Computed values

r2SCAN meta-GGA predicts that Fe substituting for Zn in wurtzite ZnSe (P63mc) (25% Fe) has a net spin moment of the cell of 4 μB and a largest spin moment on one atom of 3.510 μB.
DFT (PBEsol) predicts that bromine replacing oxygen (next to 1 Ge) in hexagonal Bi2Ge3O9 (P6_3/m) (on 1 of 18 sublattice sites) has a net spin moment of the cell of 1 μB and a largest spin moment on one atom of 0.143 μB.
r2SCAN meta-GGA predicts that boron replacing silicon in trigonal ZrHf2SiC4 (P3m1) (on 1 of 4 sublattice sites) has a net spin moment of the cell of 1 μB and a largest spin moment on one atom of 0.348 μB.
r2SCAN+D3(BJ)-ATM gives a neutral O vacancy (next to 5 Mg and 1 V) in Mg6VZnO8 (P4/mmm) (32-atom cell) a net spin moment of the cell of 6 μB and a largest spin moment on one atom of 2.355 μB.
SCAN predicts that phosphorus replacing sulfur (site 2 of 2) in trigonal Zr3S2Se4 (P3m1) (25% P substitution) (remark: doubtful) has a net spin moment of the cell of 0.097 μB and a largest spin moment on one atom of 0.027 μB.
SOGGA predicts that fluorine replacing oxygen (site 3 of 6) in triclinic NbZnLaBaO6 (P1) (on 1 of 24 sublattice sites) has a net spin moment of the cell of 1 μB and a largest spin moment on one atom of 0.578 μB.
r2SCAN meta-GGA predicts that tin replacing antimony in tetragonal MnLiSb (P4/nmm) (on 1 of 8 sublattice sites) (remark: doubtful) has a net spin moment of the cell of 0.000 μB and a largest spin moment on one atom of 4.324 μB.
r2SCAN+rVV10 predicts that indium replacing lead in orthorhombic PbRb2Te2 (Ibam) (on 1 of 6 sublattice sites) has a net spin moment of the cell of 1 μB and a largest spin moment on one atom of 0.211 μB.
r2SCAN+rVV10 gives Cl substituting for S in Al2SSe2 (I41md) (1 in 6) (remark: doubtful) a net spin moment of the cell of 0.333 μB and a largest spin moment on one atom of 0.052 μB.
LDA+SOC gives titanium replacing germanium in rhombohedral GeAs2Te4 (R-3m) (on 1 of 4 sublattice sites) (remark: doubtful: the moment doesn't fit the electron count, so bands are partly filled on this k-mesh) a net spin moment of the cell of 0.548 μB, a largest spin moment on one atom of 0.507 μB and a largest orbital moment on one atom, in size of 0.009 μB.
Hartree-Fock predicts that a neutral missing cadmium atom in rhombohedral RhCdF6 (R-3) (32 atoms per supercell) has a net spin moment of the cell of 6 μB and a largest spin moment on one atom of 1.906 μB.
r2SCAN meta-GGA predicts that a neutral Al vacancy in Sc3InAl2N6 (P-3m1) (48-atom cell) (remark: doubtful: the moment doesn't fit the electron count, so bands are partly filled on this k-mesh) has a net spin moment of the cell of 2.312 μB and a largest spin moment on one atom of 0.254 μB.
DFT (PBEsol) predicts that vanadium replacing titanium (site 6 of 6) in trigonal Ti2CN (P3m1) (on 1 of 24 sublattice sites) (remark: doubtful) has a net spin moment of the cell of 1.014 μB.
LDA+U+SOC predicts that Co substituting for Mg in MgO (Fm-3m) (1 in 27) has a net spin moment of the cell of 2.989 μB, a largest spin moment on one atom of 2.700 μB and a largest orbital moment on one atom, in size of 1.092 μB.
WC gives Te substituting for Br (1-fold site) in MgInBr3 (Pnma) (8.33% Te) (remark: doubtful) a net spin moment of the cell of 0.401 μB and a largest spin moment on one atom of 0.245 μB.
HSE12s gives neutral antisite chromium on the antimony sublattice in rhombohedral CrSb3S8 (R-3m) (24 atoms per supercell) a net spin moment of the cell of 7.482 μB and a largest spin moment on one atom of 3.047 μB.
BEEF-vdW gives niobium replacing molybdenum (site 1 of 3) in hexagonal ordered MoS0.5Te1.5 (P-6m2) (on 1 of 12 sublattice sites) (remark: doubtful) a net spin moment of the cell of 0.001 μB and a largest spin moment on one atom of 0.000 μB.
r2SCAN-L predicts that iridium replacing tantalum in M-type TaGdO4 (on 1 of 4 sublattice sites) (remark: doubtful: the run may have ended in a false, metastable or unconverged electronic or spin state) has a net spin moment of the cell of 28 μB.
r2SCAN+D4 predicts that a neutral missing oxygen atom (site 1 of 2) in hexagonal ordered Cs0.5Rb0.5LaO2 (P-6m2) (32 atoms per supercell) has a net spin moment of the cell of 0.000 μB and a largest spin moment on one atom of 0.000 μB.
DFT (PBEsol) gives a neutral missing nitrogen atom in α-Gd2NCl3 (24 atoms per supercell) a net spin moment of the cell of 55 μB and a largest spin moment on one atom of 6.773 μB.
DFT (PBEsol) predicts that chlorine replacing oxygen (site 1 of 3) in monoclinic ReCoSr2O6 (P2_1/c) (on 1 of 24 sublattice sites) (remark: not the ground state) has a net spin moment of the cell of 7 μB and a largest spin moment on one atom of 2.228 μB.
r2SCAN meta-GGA gives iodine replacing sulfur (site 2 of 3) in orthorhombic Cu2AgPS4 (Pmn2_1) (on 1 of 16 sublattice sites) a net spin moment of the cell of 1 μB and a largest spin moment on one atom of 0.217 μB.
r2SCAN-L gives titanium replacing iodine in orthorhombic CsIO3 (Pmn2_1) (on 1 of 6 sublattice sites) a net spin moment of the cell of 1 μB and a largest spin moment on one atom of 0.484 μB.
r2SCAN meta-GGA gives cadmium replacing lutetium in β-Lu2Si2O7 (on 1 of 6 sublattice sites) a net spin moment of the cell of 1 μB and a largest spin moment on one atom of 0.167 μB.
DFT (PBEsol) predicts that a neutral Sr vacancy in Cs2Sr2PAs (P4mm) (24-atom cell) has a net spin moment of the cell of 1.922 μB and a largest spin moment on one atom of 0.281 μB.
DD-RSH-CAM predicts that palladium replacing indium in rhombohedral In2S3 (R-3c) (6.25% Pd substitution) has a net spin moment of the cell of 1 μB.
r2SCAN meta-GGA gives bromine replacing oxygen (next to 1 Te) in γ-TeO2 (on 1 of 16 sublattice sites) a net spin moment of the cell of 1 μB and a largest spin moment on one atom of 0.387 μB.
DFT (PBEsol) predicts that phosphorus replacing oxygen (site 2 of 3) in tetragonal SnSr2O4 (P4_2/ncm) (on 1 of 16 sublattice sites) (remark: doubtful: the moment doesn't fit the electron count, so bands are partly filled on this k-mesh) has a net spin moment of the cell of 0.750 μB and a largest spin moment on one atom of 0.323 μB.
DFT-LDA predicts that neutral interstitial hydrogen in monoclinic CsH4AlO2F4 (C2/c) (24 atoms per supercell) has a net spin moment of the cell of 1 μB and a largest spin moment on one atom of 0.710 μB.
rev-vdW-DF2 predicts that Pd substituting for Pb in rock-salt PbSe (Fm-3m) (1 in 16) (remark: doubtful) has a net spin moment of the cell of 0.246 μB and a largest spin moment on one atom of 0.110 μB.
r2SCAN+rVV10 predicts that neutral antisite tungsten on the bromine sublattice (site 1 of 2) in orthorhombic WCl2Br2 (Immm) (30 atoms per supercell) has a net spin moment of the cell of 1.001 μB and a largest spin moment on one atom of 0.871 μB.
HSE06 hybrid DFT predicts that silver replacing iron in tetragonal FeYb2S4 (I4_1/amd) (on 1 of 4 sublattice sites) (remark: 4f moments left out) has a net spin moment of the cell of 13 μB and a largest spin moment on one atom of 3.865 μB.